a-InZnO (In:Zn = 1:1), Zn atom (bonded to 5 O; 2.58 Å from the defect) at interstitial H (charge -1; as a hydroxyl; nearest metals Zn at 2.5 Å, Zn at 2.5 Å, Zn at 2.6 Å, In at 2.6 Å and In at 2.6 Å) by LAK on r2SCAN geometries (remark: such values missed their lab check; a learned potential made the glass; metals trap two of the electrons, and in HSE06 such forms are almost never as stable as charge +1) → quadrupole coupling C_Q of ⁶⁷Zn -10.3 MHz
amorphous InGaZnO4 (cooled at 270 K/ps), Zn atom (bonded to 4 O; 3.01 Å from the defect) at an O vacancy holding one H (charge +1; as H on metal; the missing O was bonded to 1 In and 2 Zn; nearest metals Zn at 1.8 Å, In at 2.2 Å, Zn at 2.3 Å, In at 2.8 Å and Ga at 3.1 Å) by r²SCAN (remark: such values missed their lab check; a learned potential made the glass; includes a lasting rearrangement of the glass) → quadrupole coupling C_Q of ⁶⁷Zn 22.9 MHz, field-gradient asymmetry η 0.14
a-InZnO (In:Zn = 1:3), Zn atom (bonded to 4 O; 3.74 Å from the defect) at interstitial H (charge +1; as a hydroxyl; nearest metals Zn at 2.3 Å, Zn at 2.4 Å, Zn at 2.5 Å, Zn at 2.6 Å and Zn at 2.7 Å) by r²SCAN (remark: such values missed their lab check; a learned potential made the glass) → quadrupole coupling C_Q of ⁶⁷Zn 15.7 MHz, field-gradient asymmetry η 0.40
a-GaZnO (Ga:Zn = 1:1), Zn atom (with a share of the trapped electrons; neighbours O at 1.99 and 2.01 Å; nearest metal Ga at 2.41 Å; 2.21 Å from the defect) at an O vacancy holding one H (charge -1; as H on metal; the missing O was bonded to 2 Ga and 2 Zn; nearest metals Zn at 1.9 Å, Ga at 2.1 Å, Ga at 2.1 Å, Zn at 2.2 Å and Zn at 3.2 Å) by r²SCAN (remark: such values missed their lab check; a learned potential made the glass; metals trap two of the electrons, and in HSE06 such forms are almost never as stable as charge +1) → quadrupole coupling C_Q of ⁶⁷Zn 46.0 MHz, field-gradient asymmetry η 0.46
amorphous In-Ga-Zn oxide (In:Ga:Zn = 3:1:1), Zn atom (bonded to 4 O; 3.82 Å from the defect) at an O vacancy holding one H (charge +1; as H on metal; the missing O was bonded to 3 In and 1 Ga; nearest metals Ga at 1.7 Å, In at 2.3 Å, In at 2.6 Å, In at 2.7 Å and In at 3.3 Å) by HSE06 on r2SCAN geometries (remark: such values missed their lab check; a learned potential made the glass) → quadrupole coupling C_Q of ⁶⁷Zn -29.9 MHz
amorphous In-Ga-Zn-O (In:Ga:Zn = 1:1:2), Zn atom (bonded to 6 O; to 5 O without the defect; 2.66 Å from the defect) at interstitial H (charge +1; as a hydroxyl; nearest metals In at 2.5 Å, In at 2.6 Å, Zn at 2.7 Å, In at 2.8 Å and Zn at 2.8 Å) by r²SCAN (remark: such values missed their lab check; a learned potential made the glass) → quadrupole coupling C_Q of ⁶⁷Zn 22.5 MHz, field-gradient asymmetry η 0.34
a-GaZnO (Ga:Zn = 1:5), Zn atom (bonded to 4 O at 1.91 to 2.06 Å) (the higher in coupling of 2 such), undefected host, quenched structure no. 2 by HSE06 on r2SCAN geometries (remark: such values missed their lab check; a learned potential made the glass) → quadrupole coupling C_Q of ⁶⁷Zn 23.9 MHz
amorphous In-Ga-Zn-O (In:Ga:Zn = 1:3:6), Zn atom (bonded to 4 O; 3.74 Å from the defect) at an O vacancy holding one H (charge -1; as H on metal; the missing O was bonded to 2 Ga and 2 Zn; nearest metals Ga at 1.8 Å, Ga at 2.2 Å, Zn at 2.4 Å, Zn at 2.6 Å and Zn at 2.9 Å) by LAK on r2SCAN geometries (remark: such values missed their lab check; a learned potential made the glass; metals trap two of the electrons, and in HSE06 such forms are almost never as stable as charge +1) → quadrupole coupling C_Q of ⁶⁷Zn -26.0 MHz
amorphous In-Ga-Zn-O (In:Ga:Zn = 1:1:4), Zn atom (bonded to 4 O; 3.52 Å from the defect) at an O vacancy holding one H (charge +1; as H on metal; the missing O was bonded to 4 Zn; nearest metals Zn at 2.1 Å, Zn at 2.3 Å, Zn at 2.4 Å, Zn at 2.6 Å and Zn at 3.3 Å) by r²SCAN (remark: such values missed their lab check; a learned potential made the glass; includes a lasting rearrangement of the glass) → quadrupole coupling C_Q of ⁶⁷Zn 26.3 MHz, field-gradient asymmetry η 0.45
a-GaZnO (Ga:Zn = 1:2), Zn atom (with a share of the trapped electrons; neighbours O at 1.98, 2.00 and 2.07 Å; nearest metal Ga at 2.35 Å; 5.37 Å from the defect) at an O vacancy holding one H (charge -1; as H on metal; the missing O was bonded to 2 Ga and 1 Zn; nearest metals Zn at 1.6 Å, Ga at 1.8 Å, Zn at 3.0 Å, Ga at 3.2 Å and Zn at 3.3 Å) by LAK on r2SCAN geometries (remark: such values missed their lab check; a learned potential made the glass; metals trap two of the electrons, and in HSE06 such forms are almost never as stable as charge +1; the sign means little, as η is near 1) → quadrupole coupling C_Q of ⁶⁷Zn -19.7 MHz, field-gradient asymmetry η 0.96
amorphous In-Ga-Zn-O (In:Ga:Zn = 1:3:2), Zn atom (bonded to 4 O; 2.36 Å from the defect) at an O vacancy holding one H (charge -1; as H on metal; the missing O was bonded to 3 Ga; nearest metals Ga at 1.4 Å, In at 2.1 Å, Zn at 2.4 Å, Ga at 3.3 Å and Ga at 3.4 Å) by LAK on r2SCAN geometries (remark: such values missed their lab check; a learned potential made the glass; metals trap two of the electrons, and in HSE06 such forms are almost never as stable as charge +1) → quadrupole coupling C_Q of ⁶⁷Zn -18.5 MHz
a-InZnO (In:Zn = 1:5), Zn atom (bonded to 4 O; 2.54 Å from the defect) at interstitial H (charge +1; as a hydroxyl; nearest metals Zn at 2.3 Å, Zn at 2.4 Å, Zn at 2.4 Å, Zn at 2.5 Å and Zn at 2.9 Å) by HSE06 on r2SCAN geometries (remark: such values missed their lab check; a learned potential made the glass; includes a lasting rearrangement of the glass) → quadrupole coupling C_Q of ⁶⁷Zn 18.6 MHz